Q: What does isotropic Eliashberg theory in r2SCAN give for LaNi2Al5 [Immm]?
A: The isotropic Eliashberg Tc (r2SCAN, SOC-corrected where applicable) is 0.0 K.

Task: estimate the isotropic Eliashberg theory in r2SCAN result for Zr3AlO [Cmcm].
Answer: isotropic Eliashberg Tc (r2SCAN, SOC-corrected where applicable) 0.5 K

Task: estimate the isotropic Eliashberg theory in r2SCAN result for TiMoB2 [Amm2].
Answer: isotropic Eliashberg Tc (r2SCAN, SOC-corrected where applicable) 0.0 K

Q: What does isotropic Eliashberg theory in r2SCAN give for Zr3BN [Cmcm]?
A: The isotropic Eliashberg Tc (r2SCAN, SOC-corrected where applicable) is 1.7 K.

Task: estimate the isotropic Eliashberg theory in r2SCAN result for Ti4C3N [R-3m].
Answer: isotropic Eliashberg Tc (r2SCAN, SOC-corrected where applicable) 0.0 K

Q: What does isotropic Eliashberg theory in r2SCAN give for La3NiGa10 [Pmmm]?
A: The isotropic Eliashberg Tc (r2SCAN, SOC-corrected where applicable) is 0.4 K.

Task: estimate the isotropic Eliashberg theory in r2SCAN result for Sc2Nb3Ge3 [Amm2].
Answer: isotropic Eliashberg Tc (r2SCAN, SOC-corrected where applicable) 0.2 K

Q: What does isotropic Eliashberg theory in r2SCAN give for NiCu7 [Fm-3m]?
A: The isotropic Eliashberg Tc (r2SCAN, SOC-corrected where applicable) is 0.0 K.

Task: estimate the isotropic Eliashberg theory in r2SCAN result for Ti8CN3 [Cmmm] (spin-orbit: if heavy).
Answer: isotropic Eliashberg Tc (r2SCAN, SOC-corrected where applicable) 0.0 K

Q: What does isotropic Eliashberg theory in r2SCAN give for Y2Zr2N3 [C2/m]?
A: The isotropic Eliashberg Tc (r2SCAN, SOC-corrected where applicable) is 0.4 K.

Q: What does isotropic Eliashberg theory in r2SCAN give for Zr6CO2 [P-31m]?
A: The isotropic Eliashberg Tc (r2SCAN, SOC-corrected where applicable) is 12.1 K.

Q: What does isotropic Eliashberg theory in r2SCAN give for NiPdGe [P-62m] (spin-orbit: if heavy)?
A: The isotropic Eliashberg Tc (r2SCAN, SOC-corrected where applicable) is 0.0 K.